Relaxed structures from a DFT study of interstitial H near the interface of SiO2 on GaN(1-100)

They can include metastable forms and reference structures, such as a clean host or a free molecule. Learned potentials proposed many of the starting structures, and made any amorphous part.

A periodic cell (Ga80H5N80O70Si35, net moment 1 μB), relaxed in r2SCAN:
270
Lattice="12.7344 0 0 0 10.3688 0 -0.7418 0.9081 25.2844" pbc="T T T"
N 10.893 4.717 0.41
Ga 10.905 2.744 0.591
N 4.572 4.853 0.627
Ga 1.393 8.056 0.607
N 10.858 9.902 0.647
N 1.465 10.046 0.6
Ga 1.405 2.807 0.685
N 7.712 4.621 0.694
N 1.396 4.76 0.667
Ga 10.933 7.948 0.651
Ga 7.737 8.028 0.697
Ga 4.593 2.896 0.802
Ga 4.55 8.073 0.808
N 4.622 10.027 0.831
Ga 7.733 2.71 0.944
N 7.696 9.997 0.913
Ga 12.523 0.25 1.497
Ga 9.337 5.375 1.542
Ga 12.481 5.436 1.468
N 12.512 2.201 1.572
Ga 2.967 5.493 1.595
N 9.342 7.323 1.626
N 12.548 7.388 1.587
Ga 9.35 0.223 1.725
Ga 2.986 0.295 1.694
N 2.982 2.246 1.683
N 9.407 2.167 1.725
Ga 6.169 5.437 1.651
N 2.919 7.434 1.675
N 6.159 7.381 1.688
Ga 6.146 0.28 1.843
N 6.112 2.219 1.833
N 12.504 4.798 3.347
Ga 12.51 2.835 3.413
N 2.97 4.822 3.434
N 9.347 4.786 3.416
Ga 12.531 8.019 3.424
N 12.528 9.983 3.375
Ga 9.372 2.833 3.52
Ga 2.966 2.867 3.503
N 6.152 4.813 3.493
Ga 2.94 8.037 3.504
Ga 6.157 8.011 3.525
Ga 9.35 7.982 3.465
N 9.352 9.939 3.526
N 2.965 9.994 3.501
Ga 6.149 2.864 3.608
N 6.147 9.96 3.615
Ga 1.35 5.441 4.338
Ga 10.945 5.431 4.344
Ga 10.963 0.234 4.381
Ga 1.351 0.261 4.372
N 1.355 2.217 4.378
N 7.775 2.198 4.447
N 10.962 2.191 4.41
Ga 7.768 5.434 4.389
Ga 4.546 5.455 4.401
N 1.354 7.391 4.413
N 4.538 7.399 4.426
N 7.763 7.377 4.421
N 10.957 7.38 4.388
Ga 7.77 0.239 4.455
Ga 4.538 0.26 4.46
N 4.536 2.214 4.458
Ga 1.36 2.847 6.217
Ga 10.94 2.841 6.236
N 1.361 4.803 6.191
N 4.557 4.807 6.239
N 7.76 4.796 6.231
N 10.935 4.797 6.197
Ga 10.954 8.019 6.233
N 1.366 9.985 6.213
N 10.95 9.973 6.223
Ga 7.766 2.842 6.271
Ga 4.551 2.854 6.274
Ga 1.368 8.029 6.25
Ga 4.544 8.029 6.268
Ga 7.757 8.021 6.259
N 4.543 9.979 6.276
N 7.758 9.972 6.278
N 2.947 2.207 7.145
Ga 2.948 5.444 7.137
Ga 12.515 5.437 7.146
N 6.161 2.207 7.163
N 9.356 2.203 7.182
N 12.518 2.202 7.155
Ga 6.163 5.439 7.15
Ga 9.355 5.432 7.152
N -0.201 7.389 7.204
N 2.95 7.396 7.202
N 6.146 7.389 7.168
N 9.364 7.383 7.157
Ga -0.208 10.616 7.158
Ga 2.945 10.621 7.163
Ga 6.149 10.618 7.163
Ga 9.363 10.616 7.158
Ga -0.227 2.846 8.981
Ga 2.956 2.848 8.967
Ga 9.341 2.844 9.021
Ga 6.164 2.851 8.992
N -0.224 4.803 8.989
N 2.951 4.805 8.97
N 6.168 4.804 8.991
N 9.351 4.794 8.995
Ga 6.14 8.027 9.007
Ga 9.369 8.026 8.987
N -0.208 9.975 8.991
N 2.952 9.98 8.992
N 6.142 9.976 8.985
N 9.351 9.982 8.99
Ga -0.183 8.027 9.057
Ga 2.952 8.035 9.058
N 1.366 2.187 9.86
N 4.562 2.195 9.863
N 10.931 2.21 9.941
Ga 7.766 5.417 9.934
Ga 1.366 5.465 9.908
Ga 4.555 5.451 9.874
N 7.762 7.369 9.86
Ga 1.375 10.591 9.938
Ga 4.547 10.604 9.908
Ga 7.736 10.634 9.875
Ga 10.943 10.619 9.911
N 7.739 2.221 9.951
Ga 10.927 5.423 9.95
N 4.546 7.401 9.98
N 10.95 7.377 9.951
N 1.397 7.41 10.08
Ga 1.374 2.88 11.636
Ga 7.771 8.044 11.645
Ga 4.548 2.856 11.661
N 1.357 4.843 11.718
N 4.558 4.814 11.677
N 4.527 9.969 11.728
N 7.719 9.989 11.674
N 10.945 9.963 11.727
Ga 7.711 2.844 11.813
Ga 10.938 2.859 11.779
N 7.784 4.786 11.795
N 10.904 4.806 11.802
Ga 4.57 8.035 11.846
Ga 10.954 8.015 11.774
N 1.382 9.943 11.761
Ga 1.408 8.023 12.017
N 2.947 2.237 12.519
N -0.166 2.157 12.611
N 9.334 2.158 12.645
N 6.247 7.344 12.611
Ga 9.322 10.594 12.596
N 6.086 2.15 12.717
Ga 2.98 5.424 12.654
Ga 6.144 5.389 12.651
N 9.318 7.431 12.651
Ga -0.206 10.557 12.696
Ga 2.957 10.625 12.721
Ga 6.131 10.556 12.666
Ga -0.218 5.379 12.752
Ga 9.339 5.45 12.809
N -0.246 7.333 12.91
N 3.096 7.379 13.11
H 9.362 2.434 13.629
Si 0.034 2.771 14.243
Si 2.892 2.874 14.163
O 5.989 4.42 14.182
O 2.883 4.461 14.157
O 6.091 9.548 14.191
O 9.159 9.785 14.194
H 2.88 10.293 14.197
Si 5.755 2.847 14.323
O -0.193 4.353 14.256
Si 6.369 7.975 14.258
Si 9.215 8.189 14.259
O -0.231 9.627 14.273
Si 12.147 8.086 14.517
O 9.463 5.043 14.585
O 1.505 2.31 14.782
O 4.272 2.364 14.82
Si 3.628 7.49 14.892
O 7.826 7.608 14.894
O 10.602 7.761 14.945
O 11.645 1.933 15.049
O 5.207 7.087 14.95
O 6.679 2.156 15.419
O 3.682 8.929 15.683
O 0.165 7.396 15.761
O 2.845 6.46 15.855
Si 9.358 4.723 16.159
O 7.898 4.145 16.509
Si 11.367 2.305 16.593
O 10.382 3.553 16.6
Si 7.269 2.708 16.813
O 8.245 1.484 17.136
O 9.612 5.894 17.242
O 0.036 2.733 17.255
Si 3.896 9.185 17.288
O 10.779 1.043 17.408
Si 0.094 7.612 17.38
Si 2.781 6.437 17.488
O 0.4 9.192 17.568
O 2.799 10.32 17.658
O 1.239 6.612 17.947
O 3.626 7.733 17.973
O 5.292 9.646 17.997
O 6.286 2.958 18.052
Si 9.362 1.092 18.192
O 3.42 5.122 18.169
O 11.473 7.322 18.19
Si 1.436 10.015 18.482
Si 10.113 6.56 18.621
Si 0.427 2.531 18.809
O 9.035 10.043 18.81
O 0.817 0.995 19.072
O 1.627 3.508 19.125
O 8.929 7.528 19.137
O 9.411 2.266 19.31
Si 3.1 4.038 19.342
O 4.129 2.805 19.351
Si 5.717 2.575 19.504
Si 5.625 9.861 19.598
O 11.938 2.961 19.749
O 1.819 9.026 19.677
O 6.025 1.037 19.841
Si 8.553 8.918 19.846
O 10.432 5.619 19.927
O 6.938 9.003 20.051
Si 10.588 2.407 20.419
O 4.306 9.56 20.513
O 6.351 3.457 20.715
O 3.16 4.664 20.821
Si 2.906 8.779 20.825
O 10.9 0.918 20.936
O 3.281 7.228 20.879
O 8.16 5.34 21.149
O 5.482 5.871 21.227
O 9.427 9.1 21.216
Si 9.763 5.094 21.317
H 8.059 1.368 21.467
O 10.089 3.511 21.482
Si 6.68 4.813 21.531
Si 3.879 5.905 21.522
O 12.061 8.996 21.775
Si 10.716 9.924 21.786
O 2.067 9.15 22.147
O 10.348 5.781 22.7
Si 0.585 9.298 22.79
O 3.474 5.824 23.1
O 0.321 10.886 23.112
O 6.688 4.686 23.156
O 10.534 10.448 23.299
O 2.634 0.904 23.846
O 8.266 6.611 23.936
O 8.217 11.034 23.853
O 5.432 11.086 23.893
Si 9.873 6.48 24.095
O 5.628 6.831 24.127
Si 6.894 5.859 24.244
O 0.547 8.439 24.156
Si 9.753 1.047 24.288
Si 1.099 1.302 24.26
O 10.091 2.613 24.362
O 0.79 2.865 24.365
Si 4.036 6.643 24.364
O 10.431 7.944 24.363
Si 4.034 1.317 24.504
O 4.082 2.913 24.544
O 3.479 8.125 24.52
H 7.038 8.735 24.474
Si 6.864 1.181 24.555
O 6.965 2.754 24.663
H 0.686 6.008 24.986

A periodic cell (Ga80H5N80O70Si35, net moment 1 μB), relaxed in r2SCAN:
270
Lattice="12.7344 0 0 0 10.3688 0 -0.7418 0.9081 25.2844" pbc="T T T"
N 10.895 4.7 0.398
Ga 10.911 2.727 0.595
N 4.579 4.839 0.621
Ga 10.933 7.927 0.649
Ga 1.393 8.031 0.63
N 10.851 9.885 0.627
N 1.479 10.019 0.585
Ga 1.41 2.784 0.677
N 7.713 4.608 0.69
N 1.401 4.738 0.662
Ga 7.743 8.009 0.693
Ga 4.599 2.879 0.806
Ga 4.554 8.056 0.815
N 4.639 10.013 0.803
N 7.7 9.984 0.884
Ga 7.741 2.697 0.959
Ga 12.528 0.228 1.496
Ga 12.488 5.412 1.477
N 12.518 2.178 1.561
Ga 9.345 5.358 1.555
Ga 2.968 5.468 1.604
N 9.343 7.307 1.619
N 12.544 7.366 1.584
Ga 9.354 0.204 1.728
Ga 2.996 0.275 1.693
N 9.413 2.148 1.723
N 2.988 2.225 1.674
Ga 6.172 5.422 1.667
N 2.927 7.412 1.673
N 6.166 7.366 1.68
Ga 6.154 0.262 1.842
N 6.117 2.201 1.83
N 12.509 4.771 3.345
Ga 12.517 2.81 3.416
N 2.977 4.796 3.433
N 9.352 4.762 3.415
Ga 12.532 7.994 3.43
N 12.533 9.957 3.364
Ga 2.971 2.841 3.506
Ga 9.379 2.81 3.529
N 6.157 4.79 3.494
Ga 2.946 8.012 3.511
Ga 6.164 7.988 3.531
Ga 9.354 7.958 3.47
N 9.355 9.915 3.519
N 2.975 9.969 3.492
Ga 6.154 2.841 3.615
N 6.154 9.937 3.605
Ga 1.355 5.413 4.347
Ga 1.358 0.234 4.372
Ga 10.97 0.208 4.383
N 1.362 2.19 4.375
N 7.78 2.173 4.446
N 10.97 2.165 4.409
Ga 4.55 5.429 4.41
Ga 7.774 5.408 4.399
Ga 10.951 5.404 4.352
N 1.359 7.365 4.412
N 4.546 7.374 4.425
N 7.767 7.352 4.421
N 10.959 7.354 4.388
Ga 4.545 0.234 4.464
Ga 7.776 0.214 4.46
N 4.541 2.188 4.456
Ga 1.367 2.819 6.221
Ga 10.947 2.813 6.241
N 1.369 4.774 6.196
N 4.563 4.779 6.244
N 7.767 4.768 6.237
N 10.942 4.768 6.202
Ga 10.959 7.991 6.238
N 10.956 9.945 6.223
N 1.373 9.956 6.212
Ga 4.557 2.826 6.278
Ga 7.772 2.815 6.276
Ga 1.374 8.001 6.256
Ga 4.551 8.001 6.274
Ga 7.763 7.993 6.265
N 7.764 9.944 6.279
N 4.551 9.951 6.276
N 2.954 2.177 7.149
Ga 2.955 5.416 7.146
N -0.209 2.173 7.16
N 6.167 2.178 7.168
N 9.363 2.174 7.186
Ga 6.169 5.41 7.159
Ga 9.363 5.403 7.159
Ga 12.522 5.409 7.154
N -0.196 7.36 7.207
N 2.957 7.368 7.207
N 6.154 7.36 7.175
N 9.37 7.354 7.163
Ga -0.202 10.587 7.16
Ga 2.952 10.592 7.166
Ga 6.156 10.59 7.169
Ga 9.369 10.587 7.162
Ga -0.219 2.818 8.986
Ga 2.964 2.82 8.97
Ga 6.171 2.822 8.997
Ga 9.349 2.814 9.025
N -0.216 4.774 9.003
N 2.96 4.777 8.984
N 6.175 4.774 9.003
N 9.358 4.764 9.006
Ga 6.148 7.997 9.014
Ga 9.375 7.997 8.993
N -0.201 9.947 8.996
N 6.15 9.947 8.994
N 2.96 9.952 8.999
N 9.358 9.951 8.997
Ga -0.176 7.998 9.06
Ga 2.96 8.006 9.064
N 1.375 2.159 9.87
N 4.569 2.167 9.872
Ga 1.375 5.439 9.916
Ga 4.564 5.424 9.886
Ga 7.773 5.387 9.941
N 7.77 7.339 9.875
Ga 1.382 10.564 9.939
Ga 4.554 10.576 9.913
Ga 7.744 10.603 9.881
Ga 10.95 10.59 9.913
N 7.747 2.19 9.961
N 10.939 2.181 9.951
Ga 10.933 5.394 9.959
N 10.957 7.347 9.962
N 4.555 7.373 9.995
N 1.404 7.383 10.091
Ga 1.384 2.856 11.64
Ga 4.557 2.833 11.662
N 1.367 4.819 11.735
N 4.569 4.79 11.7
Ga 7.78 8.011 11.656
N 4.535 9.945 11.743
N 10.952 9.935 11.736
N 7.728 9.957 11.688
Ga 7.721 2.815 11.813
Ga 10.945 2.831 11.782
N 7.791 4.757 11.811
N 10.908 4.779 11.824
Ga 10.96 7.986 11.778
N 1.389 9.922 11.772
Ga 4.58 8.009 11.854
Ga 1.415 8 12.014
N 2.959 2.223 12.538
N -0.157 2.134 12.628
N 6.257 7.315 12.639
Ga 9.331 10.564 12.602
N 6.092 2.123 12.728
N 9.342 2.129 12.656
Ga 2.989 5.407 12.667
Ga 6.156 5.356 12.668
N 9.327 7.396 12.675
Ga -0.201 10.531 12.698
Ga 6.14 10.527 12.67
Ga 2.963 10.606 12.724
Ga -0.209 5.357 12.756
Ga 9.341 5.413 12.825
N -0.237 7.311 12.928
N 3.117 7.364 13.149
H 9.37 2.41 13.638
Si 0.05 2.757 14.245
Si 2.907 2.865 14.173
O 6.029 4.385 14.217
O 2.906 4.454 14.185
O 6.108 9.53 14.212
O 9.188 9.758 14.209
H 2.876 10.289 14.204
Si 5.766 2.815 14.323
O -0.191 4.338 14.275
Si 6.389 7.956 14.273
Si 9.231 8.162 14.272
O -0.239 9.612 14.29
Si 12.152 8.067 14.52
O 9.393 4.966 14.619
O 1.52 2.306 14.803
O 4.284 2.354 14.848
Si 3.651 7.487 14.897
O 7.842 7.593 14.924
O 5.228 7.089 15.003
O 10.614 7.721 14.971
O 11.672 1.927 15.083
O 6.684 2.078 15.412
O 3.702 8.941 15.701
O 0.182 7.404 15.783
O 2.866 6.485 15.901
Si 9.331 4.668 16.19
Si 11.423 2.323 16.616
O 7.892 4.044 16.624
O 10.395 3.537 16.655
Si 7.36 2.549 16.775
O 8.433 1.385 16.979
O 0.087 2.79 17.273
O 9.561 5.861 17.26
Si 3.868 9.221 17.286
Si 0.081 7.62 17.389
O 10.918 1.048 17.487
Si 2.79 6.484 17.52
O 0.353 9.204 17.616
O 2.762 10.339 17.66
O 1.255 6.668 17.99
O 3.661 7.776 18.01
O 6.437 2.537 18.111
O 5.245 9.755 18.072
Si 9.449 1.037 18.153
O 3.414 5.169 18.23
O 11.457 7.288 18.184
Si 1.405 10.033 18.497
Si 10.104 6.52 18.619
Si 0.419 2.552 18.83
O 9.052 9.992 18.756
O 0.815 1.017 19.101
O 4.162 2.825 19.222
O 1.625 3.512 19.201
O 8.916 7.488 19.156
O 9.369 2.186 19.302
Si 3.097 4.048 19.352
Si 5.713 2.616 19.5
O 11.899 2.971 19.735
O 1.829 9.054 19.689
Si 5.566 9.708 19.652
Si 8.597 8.898 19.83
O 10.431 5.588 19.927
O 6.964 9.035 20.056
O 5.859 1.014 20.174
Si 10.56 2.384 20.4
O 4.315 9.403 20.61
O 6.342 3.462 20.707
O 3.187 7.108 20.809
Si 2.845 8.669 20.848
O 10.903 0.901 20.916
O 3.26 4.545 20.869
H 5.922 1.043 21.148
O 8.153 5.338 21.126
O 5.48 5.892 21.198
O 9.423 9.116 21.207
Si 9.758 5.074 21.32
O 10.025 3.475 21.456
Si 6.678 4.847 21.54
Si 3.877 5.863 21.534
O 12.051 8.968 21.773
Si 10.728 9.919 21.792
O 2.042 9.031 22.175
O 10.35 5.753 22.69
Si 0.561 9.245 22.82
O 6.66 4.671 23.142
O 3.474 5.826 23.098
O 0.342 10.842 23.102
O 10.538 10.453 23.288
O 2.652 0.89 23.807
O 5.447 11.118 23.822
O 8.212 11.063 23.788
O 8.264 6.56 23.895
Si 9.871 6.455 24.098
O 5.631 6.812 24.101
O 0.514 8.393 24.177
Si 9.747 1.046 24.284
Si 1.113 1.272 24.255
O 10.088 2.611 24.348
O 0.799 2.835 24.349
Si 6.892 5.838 24.256
O 10.4 7.934 24.339
Si 4.043 6.635 24.378
Si 6.874 1.187 24.547
Si 4.04 1.311 24.492
O 4.082 2.907 24.531
O 3.493 8.121 24.509
H 7.049 8.723 24.465
O 6.968 2.76 24.66
H 0.689 5.996 24.985

A periodic cell (Ga80H5N80O70Si35, charge +1), relaxed in HSE06:
270
Lattice="12.7344 0 0 0 10.3688 0 -0.7418 0.9081 25.2844" pbc="T T T"
N 10.892 4.698 0.445
Ga 10.904 2.722 0.618
N 4.57 4.83 0.645
Ga 1.392 8.036 0.628
N 1.461 10.026 0.622
Ga 1.403 2.786 0.707
N 7.711 4.608 0.728
N 1.394 4.739 0.694
Ga 10.931 7.93 0.681
Ga 7.736 8.011 0.722
N 10.85 9.884 0.669
Ga 4.591 2.871 0.821
Ga 4.548 8.05 0.825
N 4.619 10.005 0.849
N 7.695 9.981 0.927
Ga 7.729 2.691 0.961
Ga 12.519 0.231 1.517
Ga 12.483 5.417 1.496
N 12.51 2.181 1.596
Ga 9.337 5.358 1.572
Ga 2.966 5.471 1.614
N 12.549 7.369 1.611
Ga 9.344 0.206 1.743
Ga 2.985 0.274 1.711
N 2.98 2.224 1.704
N 9.401 2.151 1.745
Ga 6.163 5.419 1.674
N 9.341 7.305 1.651
N 2.918 7.413 1.694
N 6.156 7.362 1.708
Ga 6.144 0.261 1.856
N 6.111 2.2 1.852
Ga 12.511 2.814 3.434
N 9.348 4.766 3.443
N 12.507 4.778 3.375
Ga 12.533 7.998 3.445
N 12.528 9.963 3.396
Ga 2.967 2.845 3.521
Ga 9.371 2.813 3.539
N 2.973 4.801 3.456
N 6.151 4.793 3.516
Ga 2.942 8.015 3.52
Ga 6.157 7.991 3.543
Ga 9.35 7.963 3.486
N 9.351 9.921 3.546
N 2.966 9.973 3.519
Ga 6.148 2.844 3.625
N 6.148 9.94 3.63
Ga 1.354 0.24 4.388
Ga 10.963 0.214 4.396
N 1.358 2.197 4.4
N 10.961 2.172 4.429
Ga 1.355 5.419 4.359
Ga 4.547 5.433 4.421
Ga 7.767 5.413 4.409
Ga 10.947 5.411 4.364
N 1.357 7.371 4.434
N 4.539 7.378 4.446
N 7.762 7.357 4.441
N 10.958 7.36 4.409
Ga 4.539 0.238 4.474
Ga 7.769 0.219 4.469
N 4.537 2.193 4.478
N 7.774 2.179 4.467
Ga 1.366 2.826 6.233
N 1.371 4.782 6.218
N 10.94 4.777 6.221
Ga 10.958 7.999 6.247
N 1.371 9.964 6.233
N 10.953 9.953 6.242
Ga 4.554 2.832 6.289
Ga 7.767 2.821 6.285
Ga 10.943 2.82 6.25
N 4.561 4.785 6.263
N 7.762 4.776 6.255
Ga 1.374 8.008 6.266
Ga 4.547 8.007 6.282
Ga 7.759 8 6.272
N 4.546 9.958 6.294
N 7.76 9.952 6.296
N 2.952 2.186 7.169
N 6.163 2.185 7.185
N 9.358 2.183 7.2
N 12.522 2.182 7.172
Ga 2.957 5.422 7.162
Ga 6.165 5.417 7.168
Ga 9.359 5.411 7.165
Ga 12.523 5.418 7.158
N -0.197 7.369 7.22
N 2.955 7.374 7.225
N 6.149 7.367 7.188
N 9.367 7.363 7.173
Ga -0.204 10.595 7.168
Ga 2.949 10.599 7.176
Ga 6.151 10.596 7.174
Ga 9.365 10.595 7.167
Ga -0.219 2.827 8.989
Ga 2.962 2.826 8.983
Ga 6.168 2.829 9.005
Ga 9.348 2.824 9.029
N -0.211 4.784 9.008
N 2.968 4.785 9.009
N 6.173 4.781 9.018
N 9.356 4.775 9.016
Ga 6.145 8.004 9.018
Ga 9.374 8.007 8.995
N -0.201 9.957 9.007
N 2.958 9.959 9.011
N 6.146 9.954 9.003
N 9.356 9.963 9.005
Ga -0.177 8.009 9.063
Ga 2.96 8.013 9.072
N 1.371 2.17 9.88
N 4.569 2.175 9.89
Ga 1.375 5.447 9.922
Ga 4.572 5.426 9.91
Ga 7.771 5.397 9.941
Ga 10.938 5.407 9.95
N 7.768 7.348 9.876
Ga 1.381 10.572 9.947
Ga 4.551 10.581 9.918
Ga 7.741 10.612 9.879
Ga 10.95 10.602 9.915
N 7.744 2.201 9.97
N 10.938 2.193 9.954
N 4.554 7.375 10.005
N 10.956 7.36 9.963
N 1.403 7.391 10.097
Ga 1.373 2.863 11.648
Ga 4.546 2.829 11.677
N 1.369 4.827 11.739
N 4.593 4.785 11.743
Ga 7.777 8.028 11.65
N 4.531 9.949 11.745
N 7.724 9.972 11.684
N 10.953 9.952 11.736
Ga 7.728 2.819 11.817
Ga 10.947 2.839 11.781
N 7.793 4.763 11.821
N 10.918 4.79 11.81
Ga 10.966 8.008 11.773
N 1.387 9.93 11.777
Ga 4.578 8.012 11.856
Ga 1.41 8.011 12.016
N 2.945 2.224 12.54
N -0.163 2.148 12.636
N 6.261 7.318 12.629
Ga 9.331 10.569 12.598
N 6.095 2.123 12.747
N 9.344 2.136 12.654
Ga 2.984 5.414 12.666
Ga 6.174 5.363 12.69
N 9.327 7.424 12.655
Ga -0.201 10.543 12.704
Ga 6.137 10.515 12.664
Ga 2.958 10.605 12.734
Ga -0.207 5.373 12.756
Ga 9.362 5.455 12.771
N -0.242 7.325 12.914
N 3.11 7.363 13.114
H 9.386 2.398 13.637
Si 2.881 2.872 14.169
O 2.926 4.454 14.173
O 6.103 9.524 14.201
O 9.155 9.765 14.198
H 2.888 10.294 14.223
Si 0.032 2.776 14.258
Si 5.751 2.755 14.341
O 6.19 4.331 14.296
O -0.208 4.352 14.267
Si 6.378 7.956 14.267
Si 9.221 8.174 14.262
O -0.242 9.617 14.281
Si 12.15 8.076 14.516
O 9.443 5.101 14.586
O 1.501 2.33 14.81
O 4.26 2.367 14.833
O 5.222 7.042 14.946
Si 3.642 7.469 14.886
O 7.834 7.584 14.904
O 10.606 7.746 14.952
O 11.65 1.952 15.083
H 7.136 4.403 15.427
O 6.584 2.057 15.516
O 0.172 7.378 15.75
O 3.721 8.901 15.675
O 2.848 6.449 15.844
Si 9.359 4.745 16.126
O 7.754 4.144 16.243
Si 11.33 2.318 16.611
O 10.214 3.475 16.567
Si 7.225 2.634 16.857
O 8.304 1.535 17.159
O -0.077 2.87 17.317
O 9.448 5.782 17.335
Si 3.873 9.161 17.284
O 10.79 1.036 17.419
Si 0.075 7.543 17.369
Si 2.773 6.414 17.473
O 0.339 9.112 17.633
O 2.737 10.27 17.6
O 1.23 6.558 17.93
O 3.603 7.712 17.965
O 5.248 9.644 18.012
O 6.415 3.067 18.145
O 3.426 5.101 18.138
O 11.43 7.172 18.1
Si 9.399 1.095 18.239
Si 1.402 9.979 18.47
Si 10.071 6.514 18.654
Si 0.418 2.538 18.824
O 9.006 10.054 18.818
O 0.755 0.978 18.97
O 1.687 3.43 19.096
O 8.935 7.542 19.137
O 9.47 2.271 19.338
Si 3.12 4.045 19.336
O 4.204 2.859 19.362
Si 5.771 2.595 19.569
Si 5.615 9.868 19.605
O 1.844 9.058 19.692
O 6.063 1.041 19.793
O 12 2.952 19.855
Si 8.543 8.922 19.86
O 10.408 5.606 19.964
O 6.927 9.002 20.043
Si 10.626 2.406 20.478
O 4.308 9.61 20.538
O 6.402 3.412 20.806
O 3.123 4.711 20.793
O 3.341 7.267 20.908
Si 2.917 8.804 20.852
O 10.887 0.907 20.973
O 8.159 5.332 21.189
O 5.478 5.817 21.237
O 9.418 9.109 21.219
Si 9.756 5.084 21.369
O 10.087 3.503 21.52
Si 3.879 5.911 21.534
Si 6.689 4.798 21.592
O 12.052 8.987 21.797
Si 10.71 9.911 21.819
O 2.054 9.148 22.158
O 10.345 5.768 22.74
Si 0.578 9.287 22.814
O 3.482 5.812 23.107
O 0.312 10.872 23.137
O 6.696 4.686 23.206
O 10.518 10.426 23.326
O 2.627 0.885 23.869
O 8.208 11.037 23.852
O 5.425 11.068 23.912
O 8.271 6.601 23.976
Si 9.875 6.463 24.14
O 5.626 6.818 24.156
O 0.549 8.428 24.173
Si 9.738 1.03 24.314
Si 1.095 1.283 24.286
Si 6.897 5.861 24.291
O 10.085 2.591 24.391
O 0.785 2.843 24.39
Si 4.035 6.62 24.386
O 10.438 7.921 24.4
Si 4.028 1.295 24.525
O 3.473 8.096 24.544
H 7.041 8.723 24.492
Si 6.857 1.163 24.57
O 4.072 2.887 24.566
O 6.949 2.735 24.683
H 0.682 5.983 25.014
